Simulation summary

Formula & Case & Functional & Remark & Result \\
\hline
gaseous IrMe(CO)3 & name: tricarbonyl(methyl)iridium & binary-encounter-Bethe (BEB) theory on Hartree-Fock orbitals with an ωB97M-V threshold & not checked against measurements; Hartree-Fock's electronic state may differ from DFT's & total electron-impact ionization cross section at 10 eV 0.249 Å²; total electron-impact ionization cross section at 12 eV 0.898 Å²; total electron-impact ionization cross section at 15 eV 2.34 Å²; total electron-impact ionization cross section at 20 eV 5.07 Å²; total electron-impact ionization cross section at 30 eV 10.1 Å²; total electron-impact ionization cross section at 50 eV 14.7 Å² \\
amorphous Al2O3 surface with 7.2 F atoms per nm² & reaction aniline → NHPh* + H* (by N-H scission), 1.11 nm² cell & optB88-vdW//r²SCAN+rVV10 & not checked against measurements; one patch of a glass that a learned potential made; the slab has a lower form & reaction energy (from the separated reactants to the adsorbed products) -0.54 eV \\